Computed values

With r²SCAN, we obtain for ZrTe (P-6m2) (remark: doubtful: it includes the strain energy of another functional's geometry) an energy of formation of -1.0 eV per atom.
With r²SCAN, we obtain for NaZnN (F-43m) an energy of formation of 0.1 eV per atom.
With LDA, we obtain for MoRu2Al (Fm-3m) an energy of formation of -0.3 eV per atom.
Calculations on ordered Mg0.5Cd0.5Se (R-3m) with GGA-PBE (remark: doubtful: it includes the strain energy of another functional's geometry) yield an energy of formation of -0.8 eV per atom.